Calculated properties

reaction cyclo[CH2CHCHCHCHCH]* → C6H6* + H* on Al/Ru-terminated RuAl(110) by rev-vdW-DF2 => C–H distance in the transition state, breaking bond 1.56 Å, magnitude of the imaginary vibrational wavenumber at the saddle point, slab kept rigid 1006 cm^-1, q_ads(TS), net Bader charge -0.80 e, zero-point energy correction to the forward activation energy -0.18 eV
HfO2 [Pca21], Ti on Hf's site next to a vacancy of O, charge +1, spin 1/2, on the O site with 4 Hf at a mean 2.18 Å, about C1 symmetry, nucleus: Hf with 7 O at 2.09 to 2.24 Å, 3.69 Å from the atom with the most spin by r²SCAN on HSE06 geometries (remark: hardly checked against measurements for such a metal; the electron may be partly the host's own; the isotropic part lacks core polarization) => ¹⁷⁷Hf Fermi contact hyperfine interaction 10.2 MHz, ¹⁷⁷Hf anisotropic hyperfine parameter b (A∥ = a + 2b) 0.43 MHz
Mo monovacancy on the mixed Mo–Si termination of C11b MoSi₂(110), without surface reconstruction by RPBE (remark: not checked against measurements; uses lower magnetic states in which it wasn't relaxed; this ideal face wouldn't be stable in equilibrium; may not be converged with the cell's size) => E_f,eff (300 °C, stoichiometric bulk reference) -0.01 eV
amorphous oxide of Ga and Zn in the atomic ratio 2:1, Ga atom (bonded to 4 O; 2.71 Å from the defect) at interstitial H (charge -1; as H on metal; nearest metals Ga at 1.6 Å, Ga at 2.7 Å, Zn at 3.0 Å, Zn at 3.0 Å and Ga at 3.1 Å) by r²SCAN (remark: not checked against measurements; a learned potential made the glass; usually not the lowest form at this charge; without the cell's charged background, about 0.2 eV higher per unit of positive charge; with the core hole its sign may differ) => initial-state ΔBE(Ga 1s) vs. the Ga mean in the defect-free film -0.05 eV, Ga 1s BE shift (initial state only, same atom, defective minus pristine) 0.02 eV